Compound, Symmetry, Method, Compression modulus [GPa], lab value
CsGaBiH, P3m1, DFT-PBEsol, 23, -
NbC, P-6m2, DFT-PBEsol, 287, "NbC (NaCl type, Fm-3m): bulk modulus 311 GPa"